First-principles data

Task: estimate the PBEsol ΔSCF on r²SCAN+rVV10 geometries result for an O atom (in CH3O; bonded to C, and to 3 Ta of the surface) of reacted MeOH (split into CH3O (on Ta) and H (on Ta)) on bare Ta(110) surface (adsorbed at a surface density of 0.81 × 10¹⁴ per cm²) (remark: not checked against measurements; other products may be lower).
Answer: core-level O 1s binding-energy shift (relative to O bonded to H and C in gaseous MeOH, after adding the adsorbate-free surface's work function) -1.66 eV

Task: estimate the HSE06 ΔSCF on r²SCAN geometries result for the O–P complex ($\mathrm{O_{i}}$–$\mathrm{P_{Si}}$) in α-quartz silica (charge +1, atom: O with 1 O at 1.47 Å and 1 P at 1.58 Å, part of the defect) (remark: such values missed their lab check).
Answer: ΔBE(O 1s) vs. defect-free bulk 3.43 eV

Q: What does r²SCAN ΔSCF give for an Ir interstitial in monoclinic hafnia (charge +3, atom: O with 1 Ir at 2.05 Å and 3 Hf at 2.13 to 2.22 Å, 2.0 Å from the defect) (remark: such values missed their lab check)?
A: The oxygen 1s core-electron binding energy minus its value at the same site in the defect-free lattice is 1.50 eV, the O 1s core-level shift with respect to the site-averaged pristine bulk value is 1.26 eV, the initial-state O 1s binding-energy shift with respect to the corresponding site in the pristine crystal is 1.70 eV and the screening contribution to the O 1s binding-energy shift with respect to the corresponding site in the pristine crystal is -0.20 eV.

Task: estimate the HSE06 ΔSCF on r²SCAN geometries result for an O atom (neighbours Zn at 1.95 Å (which has 4 O), Zn at 1.97 Å (4 O), In at 2.14 Å (6 O), In at 2.28 Å (6 O)) in amorphous InGaZnO4 (defect-free, quenched sample 2) (remark: not checked against measurements; a learned potential made the glass).
Answer: O 1s core-level binding energy shift relative to the O average in the defect-free film -0.46 eV

Q: What does r²SCAN ΔSCF give for an O atom (neighbours Ga at 1.81 Å (which has 5 O), Ga at 1.87 Å (5 O), In at 2.05 Å (7 O)) in amorphous In-Ga oxide (In:Ga = 1:2) (defect-free, quenched sample 1) (remark: not checked against measurements; a learned potential made the glass)?
A: The O 1s core-level binding energy shift relative to the O average in the defect-free film is -0.22 eV.

Q: What does LAK ΔSCF on r²SCAN geometries give for an O atom (neighbours Zn at 1.93 Å (which has 4 O), Zn at 1.94 Å (4 O), In at 2.01 Å (5 O), Zn at 2.16 Å (5 O)) in amorphous phase of In-Ga-Zn-O with 4:1:1 cation stoichiometry (defect-free, melt-quenched sample 1) (remark: not checked against measurements; a learned potential made the glass)?
A: The O 1s core-level binding energy shift relative to the O average in the defect-free film is -0.04 eV.

Q: What does r²SCAN ΔSCF give for an O atom (neighbours Zn at 1.87 Å (which has 4 O), Ga at 1.95 Å (5 O), Zn at 2.07 Å (4 O), In at 2.28 Å (5 O); 2.17 Å from the defect) at an O vacancy (charge +2; the missing O was bonded to 1 In, 1 Ga and 2 Zn; nearest metals Zn at 1.9 Å, Ga at 2.0 Å, In at 2.0 Å, Zn at 2.7 Å and Zn at 3.7 Å) in amorphous In-Ga-Zn oxide (In:Ga:Zn = 2:1:1) (remark: not checked against measurements; a learned potential made the glass; includes a lasting rearrangement of the glass; without the cell's charged background, about 0.2 eV higher per unit of positive charge)?
A: The O 1s core-level binding energy shift relative to the O average in the defect-free film is 0.33 eV.

Q: What does PBEsol ΔSCF on HSE06 geometries give for an O atom (bonded to 2 Si at 1.59 to 1.65 Å with an angle of 136°; 2.7 Å from the defect's centre; 0.6 Å into the amorphous SiO2 from the SiO2/HfO2 interface nearest the channel's upper face) at an O vacancy (charge 0; 2.7 Å into the amorphous SiO2 from the SiO2/HfO2 interface nearest the channel's upper face) in a stack of HfO$_2$ on Si(001) with an interfacial SiO$_2$ layer (remark: atoms' shifts narrowly missed their lab check; one small model of the interface)?
A: The O 1s chemical shift relative to the same atom in the absence of the defect is -0.31 eV, the O 1s binding-energy shift excluding final-state screening, vs. the same atom with no defect is -0.10 eV and the final-state (screening) contribution to the O 1s binding energy shift relative to the same atom in the defect-free structure is -0.21 eV.